crystal; space group; functional; remark; result; experiment
RuPd; P4/mmm; PET-OMAD-S (machine-learned potential); -; "shear modulus (Hill average) 127.7 GPa; Young's modulus (Hill average) 329.5 GPa; energy of mixing from Pd and Ru in the Fm-3m structure 227.4 meV/atom; Poisson's ratio (Hill average) 0.290; longitudinal speed of sound in a polycrystal 5.905 km/s; transverse speed of sound in a polycrystal 3.209 km/s"; -
zinc-blende GaSb; F-43m; rev-vdW-DF2; doubtful; "shear modulus (Hill average) 24.58 GPa; Young's modulus (Hill average) 62.18 GPa; elastic constant C11 68.55 GPa; elastic constant C12 31.79 GPa; elastic constant C44 29.87 GPa; Poisson's ratio (Hill average) 0.265"; shear modulus = 34 GPa (polycrystal, 298 K), Young's modulus = 88 GPa (zincblende, isotropic polycrystal average), C11 = 88.34 GPa (cubic), C12 = 40.4 GPa (single crystal, 298 K, adiabatic), C44 = 43.24 GPa (single crystal, 293 K, ultrasonic), Poisson's ratio = 0.3 (sphalerite)